Computed values

We ran r2SCAN+rVV10 on Sb ad-cluster of 4 atoms on Cu(111) (lowest form found, unreacted with the surface) (remark: this method missed its lab check) and found that its binding energy per atom against isolated adatoms (positive if bound) is 0.28 eV, its energy to detach one atom as an isolated adatom is 0.38 eV, its binding energy per atom against free atoms (positive if bound) is 3.59 eV and its energy to split into adsorbed clusters of 2 and 2 atoms is 0.53 eV.
We ran r2SCAN+rVV10 on the clean ZrN(100) surface with an adsorbed Ti_3 cluster (lowest form found, unreacted with the surface) (remark: this method missed its lab check) and found that its binding energy per atom against isolated adatoms (positive if bound) is 0.67 eV, its energy to detach one atom as an isolated adatom is 1.00 eV, its energy per atom relative to the bulk metal is 1.05 eV and its binding energy per atom against free atoms (positive if bound) is 3.83 eV.